{"formula": "hydroxylated α-Al2O3(0001), with 15.3 bridging OH per nm²", "case": "reaction O-H* + AlCl3 → O-AlCl2* + HCl (first ligand exchange), 1.37 nm² cell", "xc": "ωB97M-V//r2SCAN+rVV10", "remark": "r2SCAN+rVV10 missed its lab check on barriers", "activation barrier (from the adsorbed state) [eV]": 1.20, "transition-state energy (relative to the separated reactants) [eV]": -1.79, "reverse barrier (from the adsorbed products) [eV]": 0.37, "overall barrier (largest rise from any state to a later one, desorption included) [eV]": 1.34}
{"formula": "H-passivated Ge(111)", "case": "reaction SiH4(g) + H* → SiH3* + H2(g) (exchange with a surface group; the molecule's Si atom gives one of its own H atoms to the leaving group, and takes the surface's) at a surface Ge atom, surface cell area 1.25 nm²", "xc": "rev-vdW-DF2//r2SCAN+rVV10", "remark": "not checked against measurements", "activation barrier (from the adsorbed state) [eV]": 2.24, "transition-state energy (relative to the separated reactants) [eV]": 2.11, "reverse barrier (from the adsorbed products) [eV]": 2.48, "overall barrier (largest rise from any state to a later one, desorption included) [eV]": 2.24}